At the r2SCAN meta-GGA level, PuMnH8 (#118) shows a magnetic moment of 0.50 μB/atom.
According to r2SCAN meta-GGA, HfAl (#221) has a magnetic moment of 0.00 μB/atom.
At the r2SCAN meta-GGA level, RbNaV2O6 (P-1) shows a magnetic moment of 0.00 μB/atom.
According to r2SCAN meta-GGA, K2NaVO4 (#12) has a magnetic moment of 0.00 μB/atom.